First-principles data

We ran r2SCAN on a neutral Cr-on-Si antisite in chromium manganese silicide Cr5MnSi2 [P-4m2, No. 115] (cell size N_atoms = 32) and found that its electronic density of states near the Fermi level (within about 0.4 eV) is 0.785 states/eV per atom.

We ran r2SCAN+D3(BJ) on a neutral La-site vacancy in lanthanum silver oxide LaAg2O4 [I4_1/a, No. 88] (cell size N_atoms = 28) and found that its electronic density of states near the Fermi level (within about 0.4 eV) is 0.328 states/eV per atom.

When substitutional Ga on the Zn site in Pd2AgZn intermetallic [P4/mmm, No. 123] (25% Ga doping) is calculated with PBEsol, the electronic density of states near the Fermi level (within about 0.4 eV) is 0.262 states/eV per atom.

When RhPtNiAl3 intermetallic [P4mm, No. 99] is calculated with r2SCAN, the electronic density of states near the Fermi level (within about 0.4 eV) is 0.373 states/eV per atom.

We ran PBEsol on a neutral Y-on-Bi antisite in Y4Bi3 [I-43d] (28-atom cell) and found that its electronic density of states near the Fermi level (within about 0.4 eV) is 0.942 states/eV per atom.

When the niobium aluminum carbide Nb4AlC3 [P6_3/mmc, No. 194] is calculated with optB86b-vdW, the electronic density of states near the Fermi level (within about 0.4 eV) is 0.316 states/eV per atom.

When a neutral Ga-on-Ni antisite (next to 6 Ga, 1 Ge and 6 Ni) in nickel gallium germanide Ni4Ga3Ge [R3, No. 146] (cell size N_atoms = 32) is calculated with HSE06, the electronic density of states near the Fermi level (within about 0.4 eV) is 0.244 states/eV per atom.

When a neutral Zr-site vacancy in Zr2VCo3 intermetallic [R-3m, No. 166] (cell size N_atoms = 24) is calculated with LDA, the electronic density of states near the Fermi level (within about 0.4 eV) is 0.969 states/eV per atom.

When a neutral W vacancy (16-fold site) in V9W4 [R-3m] (52-atom cell) is calculated with HSE06, the electronic density of states near the Fermi level (within about 0.4 eV) is 0.584 states/eV per atom.

When a neutral Pd vacancy (next to 4 Cu, 4 Pd and 4 Sn) in Pd2CuSn [P4/mmm] (32-atom cell) is calculated with HSEsol, the electronic density of states near the Fermi level (within about 0.4 eV) is 0.376 states/eV per atom.

We ran PBEsol on Ti2NbCo6Al3 intermetallic [Pmm2, No. 25] and found that its electronic density of states near the Fermi level (within about 0.4 eV) is 0.757 states/eV per atom.

We ran r2SCAN on Cl substituting for Se (site 2 of 2) in Sn6Sb2TeSe3 [P-1] (1 in 9) (remark: doubtful: the cells may differ in a second way, such as a distortion that only some of them made, so their differences needn't come from the stated change) and found that its electronic density of states near the Fermi level (within about 0.4 eV) is 0.346 states/eV per atom.